Formula; Space group; System; Theory; Frequency below which heat is carried in 100 nm grains (50%) [cm-1]; Frequency below which heat is carried in 100 nm grains (90%) [cm-1]
CaAs2O6; P63/mcm; at 300 K; r2SCAN; 123; 365
SbS2; C2/m; at 300 K; r2SCAN+rVV10; 49; 126
octalithium plumbate; R-3, #148; T = 300 K; r2SCAN; 73; 269
La3NiAlS7; P63, #173; T = 600 K; r2SCAN; 38; 103
Ba3Fe3NbSi2O14; P321, #150; T = 300 K; r2SCAN+U; 52; 240
AgMgIrF6; P-31c, #163; T = 300 K; r2SCAN; 49; 169
CuSi2P3; Imm2, #44; T = 600 K; r2SCAN; 100; 205
Mn3PtS8; R-3m, #166; T = 600 K; r2SCAN+rVV10; 70; 145
Li2W2O7; P-1; at 300 K; r2SCAN; 48; 211
Pd2Sc2O7; Fd-3m, #227; T = 300 K; r2SCAN; 99; 250
RhSb3S8; R-3m, #166; T = 300 K; r2SCAN+rVV10; 60; 137
K3GaO3; C2/m, #12; T = 300 K; r2SCAN; 54; 309
Sn(IO3)4; P-1; at 300 K; r2SCAN+rVV10; 52; 298
In3AsTe3; Cm, #8; T = 600 K; r2SCAN+rVV10; 37; 63
YCrTiO5; Pbam; at 600 K; r2SCAN+U; 87; 393
CrVS4; P-6m2; at 600 K; r2SCAN+rVV10; 126; 219
ZrF4; P-1; at 300 K; r2SCAN; 75; 274
La2ReO5; I4/m, #87; T = 300 K; r2SCAN; 64; 292
La2CuZnAs2O2; P-4m2, #115; T = 600 K; r2SCAN; 78; 391
alpha-MnMoO4-type chromium vanadate; C2/m, #12; T = 600 K; r2SCAN+U; 84; 333
BaCo(PO4)2; R-3, #148; T = 300 K; r2SCAN+U; 101; 347
CaYCuTeS2; Cmcm, #63; T = 600 K; r2SCAN; 51; 129
CuAlCr4S8; F-43m, #216; T = 600 K; r2SCAN; 70; 190
AlCr2VO6; R3, #146; T = 600 K; r2SCAN+U; 145; 295